Simulation summary

amorphous SiO2 with 4.1 × 10¹⁴ F atoms/cm², etch step (*O)SiF3 + *Si-F → *O-*Si + SiF4(g), where the two that stay were already bonded before the step (SiF4 leaving, with a neighbour's F; once the site has reacted with 1 HF), at the Si that starts bonded to F at 1.56, F at 1.57, F at 1.57 and O at 1.61 Å, whose 1.61 Å bond breaks, 1.45 nm² cell; r2SCAN+rVV10 (remark: one edge is a state of the slab's back; one patch of a glass that a learned potential made; one site of one small amorphous model; the surface is metastable, as it has a lower form); highest occupied level of the slab relative to the vacuum level before reaction: -8.87 eV; E_LUMO (slab, before reaction, vs. vacuum): -2.41 eV; E_HOMO − E_vac of the slab (after the step, any gaseous product desorbed): -8.30 eV; lowest unoccupied energy level of the slab relative to vacuum after the reaction step and removal of any gaseous product: -2.91 eV
Si(110), with one H on each top Si atom, etch step (*Si)(*SiH)2SiH + Cl2(g) → (*Si)(*SiH)SiHCl + *SiHCl (Cl2 breaking the Si-Si chain bond), 1.25 nm² cell; r2SCAN+rVV10 (remark: its k-points omit Γ, so the gap may be too wide); highest occupied level of the slab relative to the vacuum level before reaction: -5.31 eV; E_LUMO (slab, before reaction, vs. vacuum): -3.23 eV; E_HOMO − E_vac of the slab (after the step, any gaseous product desorbed): -5.54 eV; lowest unoccupied energy level of the slab relative to vacuum after the reaction step and removal of any gaseous product: -3.50 eV
(0001) face of β-Si3N4 bearing 6.0 NH2 and 6.0 NH per 100 Å², reaction N-SiBr3* + NH3 → N-SiBr2(NH2)* + HBr (co-reactant's ligand exchange; following N-H* + SiBr4 → N-SiBr3* + HBr; the grafted Si is bonded to one NH of the surface), 1.50 nm² cell; r2SCAN+rVV10; highest occupied level of the slab relative to the vacuum level before the reaction: -4.89 eV; pre-reaction slab LUMO (vs. vacuum): -1.62 eV; E_HOMO − E_vac of the slab after the reaction step with any gaseous product removed: -4.85 eV; slab LUMO energy relative to vacuum after the reaction step (any gaseous product removed): -0.98 eV